DFT results

optB88-vdW predicts that Sn2ZrPbO6 (No. 225) has an electron band mass of 0.27 m_0.

r2SCAN gives a two-dimensional structure of PbSb2Te4 an electron band mass of 0.11 m_0.

LDA predicts that HfSiO4 (No. 216) (under biaxial strain of +2% in the (111) plane) has an electron band mass of 0.65 m_0.

r2SCAN predicts that GaAlN2 (No. 156) (under biaxial strain of -1.5% in the (0001) plane) has an electron band mass of 0.26 m_0.

r2SCAN gives Ti2SnSiO8 (No. 47) an electron band mass of 0.89 m_0.

LAK gives GeHf2N4 (No. 6) an electron band mass of 0.41 m_0.

r2SCAN predicts that Mg2ZnHgSTe3 (Pmm2) (+1% biaxial strain in the (001) plane, other dimensions held) has an electron band mass of 0.14 m_0.

GFN1-xTB (tight binding) predicts that 4H-SiC (under biaxial strain of -0.5% in the (10-10) plane) (remark: doubtful) has an electron band mass of 0.54 m_0. In experiments on unstrained SiC (4H, P63mc), the electron mass is 0.36 m_e (300 K).